a-InGaZnO₄ at a low density of 5.53 g/cm³, In atom (bonded to 5 O; to 6 O without the defect; 2.70 Å from the defect) at an O vacancy (charge 0; the missing O was bonded to 2 In and 1 Ga; nearest metals Ga at 1.8 Å, In at 1.8 Å, In at 2.7 Å, Ga at 2.9 Å and Zn at 3.3 Å) by r²SCAN (remark: not checked against measurements; a learned potential made the glass; with the core hole its sign may differ) → In 1s BE shift (initial state only) vs. mean In BE of the defect-free film 0.23 eV, In 1s binding energy shift without final-state effects, relative to the same atom in the absence of the defect 0.33 eV